Simulation summary

Formula	Case	Method	Result
wurtzite aluminum nitride	S_N–v_Al complex, charge 0, spin 1, about Cs symmetry, nucleus: Al with 4 N at 1.88 to 1.89 Å, 1.89 Å from the atom with the most spin, mean of 2 alike	r²SCAN on HSE06 geometries	aluminum-27 nuclear quadrupole coupling eQV_zz/h 4.06 MHz; net spin within the atom's Voronoi cell 0.001 electrons
alpha-alumina	Ca_Al–Y_Al complex, charge 0, spin 1/2, about C1 symmetry, nucleus: Al with 6 O at 1.85 to 1.98 Å, 1.87 Å from the atom with the most spin	DFT-HSE06	aluminum-27 nuclear quadrupole coupling eQV_zz/h -1.98 MHz; quadrupolar asymmetry parameter ηQ 0.87; net spin within the atom's Voronoi cell -0.006 electrons; net s-electron spin within the atom's projector augmented-wave sphere -0.002 electrons; p-orbital spin population in the atom's PAW sphere -0.004 electrons; d-projected spin magnetization within the atom's PAW sphere -0.001 electrons